Simulation summary

When Mgᵢ in GaP (defect charge of +2) is calculated with r²SCAN, the distance between Mg and its 4 nearest P neighbours is 2.44 Å, the Mg–P stretching force constant for the 4 nearest P neighbors is 5.2 eV/Å², the distance between Mg and its 6 nearest Ga neighbours is 2.87 Å and the Mg–Ga stretching force constant for the 6 nearest Ga neighbors is 2.1 eV/Å².